Computed values

According to r²SCAN+U, post-perovskite Fe2O3 (Cmcm) has an average atomic basin volume of iron from Bader analysis of 7.5 Å3 and an average atomic basin volume of oxygen from Bader analysis of 10.9 Å3.
At the r2SCAN meta-GGA level, In3Zr5Mg (P63/mcm, No. 193) shows an average atomic basin volume of magnesium from Bader analysis of 8.5 Å3, an average atomic basin volume of zirconium from Bader analysis of 19.3 Å3 and an average atomic basin volume of indium from Bader analysis of 31.1 Å3.